Computed values

Calculations on Ag2GaAl [No. 25] with DFT (r2SCAN) yield a permittivity at 633 nm (ε1) of -21 and a permittivity at 633 nm (ε2) of 24.
With r2SCAN with spin–orbit coupling, we obtain for Cs4AuI3 [No. 65] a valence spin splitting of 0.00 meV, a valence spin splitting coefficient α of 0.00 eV Å, a conduction spin splitting of 0.00 meV and a conduction spin splitting coefficient α of 0.00 eV Å.
Calculations on Mg2CdTeSe2 [No. 36] with r2SCAN with spin–orbit coupling yield a valence spin splitting of 0.00 meV, a valence spin splitting coefficient α of 0.06 eV Å, a conduction spin splitting of 0.00 meV and a conduction spin splitting coefficient α of 0.06 eV Å.
Calculations on Tl2PbCu(NO2)6 [No. 69] with hybrid DFT (HSE06) yield a theoretical band gap of 2.19 eV.
Calculations on Ba2Sr3Ca6 [No. 71] with DFT (r2SCAN) yield an energy of formation of 0.06 eV/atom.
With DFT (r2SCAN), we obtain for Ti3In [No. 139] a resistivity times mean free path along worst axis of 43.0 ×10⁻¹⁶ Ω m².
With DFT (r2SCAN), we obtain for Sr2Ti2SbAsOF2 [I4mm] a shear modulus of 45.2 GPa, a Young's modulus of 113 GPa, a Poisson ratio of 0.25, a density of 5.14 g/cm³, a hydrostatic bulk modulus of 71.5 GPa and a universal anisotropy index of 0.41.
Calculations on La3Al2Ge2 [No. 12] with DFT (r2SCAN) yield a volume of 26.6 Å³/atom.
Calculations on strontium molybdate(VI) [No. 12] with r2SCAN shifted to the HSE06 gap yield an onset of direct absorption at 1 per μm of 5.87 eV, a theoretical onset above band gap of 0.23 eV, an onset of direct absorption at 10 per μm of 5.99 eV, a direct absorption at 589 nm of 0.00 per μm and an efficiency of an ideal solar cell 0.5 μm thick by direct absorption of 0.0 %.
Calculations on FrYbS2 [No. 166] with r2SCAN+rVV10 yield a states at the Fermi level per eV per atom of its element (Yb 5d) of 0.005, a states at the Fermi level per eV per atom of its element (Yb 4f) of 1.15 and a states at the Fermi level per eV per atom of its element (S 3p) of 0.16.
With r2SCAN+rVV10, we obtain for Na2TlYBr6 [R3] a nearest neighbours (Y–Br) of 2.80 Å, a nearest neighbours (Na–Br) of 2.88 Å and a nearest neighbours (Tl–Br) of 3.18 Å.
With r2SCAN+rVV10, we obtain for BaHgGa2Cl8 [No. 148] an electron mass (in the ab plane) of 0.90 m_e and an electron mass (along c) of 1.3 m_e.